DFT results

With PBEsol, we obtain for Cd substituting for In (site 2 of 5) in In5AlPSb5 (P1) (1 in 20) a ΔE_sub of 0.3 eV.
With PBEsol, we obtain for a neutral In-on-Zr antisite in ZrInAl2 (I-4m2) (36-atom cell) a density of states within about 0.4 eV of the Fermi energy of 0.349 states/eV per atom.
Calculations on a neutral Zn vacancy in CuZn2Al (I4/mmm) (36-atom cell) with PBEsol yield a density of states within about 0.4 eV of the Fermi energy of 0.344 states/eV per atom.
With LDA, we obtain for W_As in Cu3AsS4 (P-43m, no. 215) (1 in 4) a density of states within about 0.4 eV of the Fermi energy of 0.286 states/eV per atom.
With mBEEF, we obtain for a (010)-oriented ZnCdMgTe3 surface (Cm, no. 8) (6.7 Å film) (remark: doubtful: it includes the strain energy of another functional's geometry) a surface energy of 0.3 J/m2.
Calculations on Co substituting for Pd (site 2 of 2) in NaPd3Ge2 (Imma) (1 in 18) with vdW-DF3-opt2 yield a density of states within about 0.4 eV of the Fermi energy of 0.298 states/eV per atom.
With PET-MAD-S 1.6 (machine-learned potential), we obtain for Mg5In2Sn2 (C2/m) (remark: without LO-TO splitting) a top zone-centre optical mode of 257 1/cm.
With LDA, we obtain for a neutral C interstitial in Ni7Si (Fm-3m) (32-atom cell) (remark: doubtful) a net spin magnetic moment per cell of 5.551 Bohr magnetons.
With PBEsol, we obtain for neutral Fe_i in FeRbS2O8 (P-3, no. 147) (36-atom cell, from the pure elements) (remark: not the ground state) a formation energy of 1.8 eV.
Calculations on the (10-10) surface of Zn2Al7 (P-31m) (12.7 Å film) with r2SCAN yield a density of states within about 0.2 eV of the Fermi energy of 0.404 states/eV per atom.
With HSE06, we obtain for N_O (next to 1 Cd and 3 Zn) in ordered Cd0.2Zn0.8O (I-4, no. 82) (1 in 15) a ΔE_sub of 4.9 eV.
Calculations on an atomically thin sheet of Ge2Bi2S5 (P-3m1, no. 164) (2 layers) with HSE06 yield a calculated smallest direct gap of 1.088 eV.
Calculations on a (100)-oriented AlPdRhZr surface (I-4m2, no. 119) (4.1 Å film) with r2SCAN yield a density of states within about 0.2 eV of the Fermi energy of 0.594 states/eV per atom.
Calculations on Sc2SrO4 (Cmcm, no. 63) with rMS-RPBEl yield a calculated bandgap of 3.2 eV.
With r2SCAN+SOC, we obtain for Au substituting for Ag in AgIn (P6/mmm) (1 in 18) a density of states within about 0.4 eV of the Fermi energy of 0.341 states/eV per atom.
With MS1, we obtain for gamma′-AlPt3 a volume of 14 Å^3/atom.